Simulation summary

compound; system; functional; remark; d_min(N–Ru), adsorbate N to surface Ru [Å]; d_max(C-N) within the adsorbate [Å]; d_C–C of the adsorbed species [Å]
Me-amd adsorbed on Ru(10-15) precovered with 13.3 O per nm²; 1.35 nm² cell, Me-amd: N,N'-dimethylacetamidinate; rev-vdW-DF2; "the layer rearranges into a higher form than its reference, and a lower one may exist; the search may have missed a lower arrangement of the layer"; 2.06; 1.47; 1.51